DFT results

| compound | symmetry | system | method | total germanium spin population [electrons] | total oxygen spin population [electrons] | total zinc spin population [electrons] |
|---|---|---|---|---|---|---|
| rutile GeO2 | P42/mnm, no. 136 | Zn_Ge, q = 0, S = 1, approx. Cs point group | r2SCAN on HSE06 geometries | -0.06 | 1.90 | 0.17 |